compound, space group, system, functional, remark, result
Ni3Au2In2, R-3m, -, PBEsol, -, density of states within about 0.2 eV of the Fermi energy 0.577 states/eV per atom
LaPtPdIn(11-20) slab, P-6m2, 11.5 Å thick film, HSE03, doubtful, density of states within about 0.2 eV of the Fermi energy 0.433 states/eV per atom
Pt2NiAg, R-3m, "(11-20) surface, 4.1 Å film", HISS, "doubtful: the run may have ended in a false, metastable or unconverged electronic or spin state", density of states within about 0.2 eV of the Fermi energy 0.253 states/eV per atom; spin polarization around the Fermi energy -3.28 %; maximum atom-resolved spin moment 1.344 Bohr magnetons
Ti2Se3(010) slab, P21/m, 3.5 Å thick film, GAM, -, density of states within about 0.2 eV of the Fermi energy 1.017 states/eV per atom
Zr3Pt2AuAl3(10-10) slab, P-62m, 5.9 Å thick film, HSE06, -, density of states within about 0.2 eV of the Fermi energy 0.418 states/eV per atom
Sc3Ta2NbC6, -, "(010) surface slab, approximately 14 Å in thickness, {11-20}-oriented in the parent hexagonal frame, yttrium in place of the outermost scandium", LDA, -, density of states within about 0.2 eV of the Fermi energy 0.220 states/eV per atom
Cu8Sb(110) slab, I4/mmm, 11.0 Å thick film, HSE06, -, density of states within about 0.2 eV of the Fermi energy 0.236 states/eV per atom
Ti3MoC4, R-3m, -, r²SCAN, -, density of states within about 0.2 eV of the Fermi energy 0.261 states/eV per atom
Hf2Ni4ZnIn(10-10) slab, P-3m1, 7.2 Å thick film, optPBE-vdW, -, density of states within about 0.2 eV of the Fermi energy 0.602 states/eV per atom
TaPt8(110) slab, I4/mmm, 11.8 Å thick film, BEEF-vdW, -, density of states within about 0.2 eV of the Fermi energy 1.000 states/eV per atom
Nb5V, C2/m, -, HSE12s, -, density of states within about 0.2 eV of the Fermi energy 1.288 states/eV per atom
Ce2Ru2Al, Cmce, "(110) surface, 10.1 Å film", HSEsol, "doubtful: the cells may differ in a second way, such as a distortion that only some of them made, so their differences needn't come from the stated change", density of states within about 0.2 eV of the Fermi energy 0.635 states/eV per atom